Calculated properties

Formula	System	Theory	Result
baddeleyite-type HfO2	Tc atom occupying a Hf lattice site, charge -2, spin 1/2, about C1 symmetry, nucleus: Hf with 7 O at 2.00 to 2.25 Å, 3.28 Å from the atom with the most spin	HSE06	∫(ρ↑ − ρ↓) dV over the atom's Voronoi cell 0.000 electrons
4H-SiC	vanadium atom occupying a Si lattice site paired with a C-on-Si antisite defect, 4H polytype, charge 0, spin 1/2, on the quasi-cubic site of Si and the quasi-cubic site of Si, about C1 symmetry, nucleus: Si with 4 C at 1.86 to 1.89 Å, 3.13 Å from the atom with the most spin	HSE06	∫(ρ↑ − ρ↓) dV over the atom's Voronoi cell 0.006 electrons; l = 0 projected spin population in the atom's PAW sphere 0.002 electrons; local p-channel spin population (PAW-sphere projection) 0.003 electrons